gaseous Zr(SiH3)(NMe2)3 (name: tris(dimethylamido)(silyl)zirconium) was studied in ωB97M-V without VV10//ωB97X-D3(BJ) (remark: not checked against measurements), where its rotationally averaged electronic polarisability in the static limit equals 27.8 Å³.
Within ωB97M-V without VV10//ωB97X-D3(BJ), gaseous SbMe2(NEt2) (name: (diethylamido)dimethylantimony) (remark: not checked against measurements) is found to have a rotationally averaged electronic polarisability in the static limit of 19.1 Å³.
gaseous AsMe2(NiPr2) (name: (diisopropylamino)dimethylarsine) was studied in ωB97M-V without VV10//ωB97X-D3(BJ) (remark: not checked against measurements), where its rotationally averaged electronic polarisability in the static limit equals 20.8 Å³.